Simulation summary

Cd3InAlO6 (space group R3m), on the lattice of Zn3InAlO6; revPBE; theoretical smallest valence-to-conduction band gap at the same k-point 0.523 eV
Al₂GaIn₂P₅ (space group No. 8), (001)-plane biaxial strain: -2%; AM05; theoretical smallest valence-to-conduction band gap at the same k-point 1.688 eV